First-principles data

According to DFT-PBEsol, K2SrPbGe2O7 (space group P3) (remark: doubtful: the cell and its end members may not have kept one structure) has an energy of mixing from K2Pb2Ge2O7 and K2Sr2Ge2O7 in the P-3 structure of 0.492 meV/atom.